HISS run on low quartz (silica), Te_O, net spin 2 μB at charge +2 and 1 μB at charge +1, in a metastable form at charge +2 (remark: such values missed their lab check) finished: relaxation energy (charge +2, from the geometry of charge +1) = 2.51 eV, relaxation energy (charge +1, from the geometry of charge +2) = 1.66 eV
HSE06 run on baddeleyite-type hafnium oxide, In_Hf–V_O, on the O site with 3 Hf neighbours at a mean 2.08 Å, net spin 0 μB at charge +1 and 1 μB at charge 0 (remark: one charge is never the lowest (negative U); such values missed their lab check) finished: relaxation energy (charge +1, from the geometry of charge 0) = 1.43 eV, Huang Rhys factor (charge +1, from the geometry of charge 0) = 54, effective phonon energy (charge +1, along the +1/0 configuration coordinate) = 22 meV, relaxation energy (charge 0, from the geometry of charge +1) = 1.37 eV, Huang Rhys factor (charge 0, from the geometry of charge +1) = 52, effective phonon energy (charge 0, along the +1/0 configuration coordinate) = 22 meV
r2SCAN run on β-silicon nitride, Mn_Si, net spin 2 μB at charge +1 and 3 μB at charge 0 (remark: from an extrapolated curve; such values missed their lab check) finished: relaxation energy (charge +1, from the geometry of charge 0) = 0.68 eV, Huang Rhys factor (charge +1, from the geometry of charge 0) = 9.6